| Formula | Space group | Case | Theory | Remark | Result |
|---|---|---|---|---|---|
| Na3OCl | Pm-3m | Se substituting for Cl, 1 in 8 | r²SCAN | - | total spin moment per cell 0.999 μ_B; highest spin moment of any atom 0.135 μ_B |
| ordered Sn0.75Ge0.25O2 | Immm, #71 | Ga incorporated on the Sn sublattice (site 2 of 2), 1 in 6 | r2SCAN+D3(BJ) | doubtful | total spin moment per cell 0.167 μ_B; highest spin moment of any atom 0.037 μ_B |
| CdZnSiO4 | I212121, #24 | neutral vacancy on the Cd sublattice, 28-atom cell | GGA-PBE | - | total spin moment per cell 2 μ_B; highest spin moment of any atom 0.249 μ_B |
| defect chalcopyrite CdAl2Te4 | - | neutral vacancy on the Al sublattice (site 1 of 2), 35-atom cell | GGA-PBE | - | total spin moment per cell 1 μ_B; highest spin moment of any atom 0.193 μ_B |
| Cs3La3Si2I4 | Cc | Ba substituting for La (site 1 of 3), 1 in 6 | GGA-PBE | - | total spin moment per cell 1 μ_B; highest spin moment of any atom 0.147 μ_B |
| ordered Ge0.75Si0.25O2 | P2/m, #10 | neutral vacancy on the Ge sublattice (site 2 of 2), 48-atom cell | DFT-LDA | doubtful: the moment doesn't fit the electron count, so bands are partly filled on this k-mesh | total spin moment per cell 2.8 μ_B; highest spin moment of any atom 0.340 μ_B |
| titanium orthosilicate | P321, #150 | N incorporated on the O sublattice (next to 1 Si and 1 Ti), 4.17% N | GGA-PBEsol | - | total spin moment per cell 1 μ_B |
| GeSi2O6 | C2, #5 | Al incorporated on the Si sublattice, 1 in 8 | GGA-PBE | - | total spin moment per cell 1 μ_B; highest spin moment of any atom 0.160 μ_B |
| sphalerite (zinc sulfide) | - | In incorporated on the Zn sublattice, 1 in 16 | DFT-LDA | - | total spin moment per cell 0.926 μ_B; highest spin moment of any atom 0.388 μ_B |
| polar orthorhombic zirconia | - | N incorporated on the O sublattice (3-fold site), 1 in 16 | r2SCAN+D3(BJ)-ATM | - | total spin moment per cell 1 μ_B; highest spin moment of any atom 0.649 μ_B |
| SrEuMg4Sb4 | P2/m, #10 | Ge incorporated on the Sb sublattice (site 1 of 2), 25% Ge | PW91+U | doubtful | total spin moment per cell 6.936 μ_B; highest spin moment of any atom 6.714 μ_B |
| KO4I | I41/a, #88 | neutral Cu in an interstitial position, 24-atom cell | mBJ | - | total spin moment per cell 1 μ_B; highest spin moment of any atom 0.739 μ_B |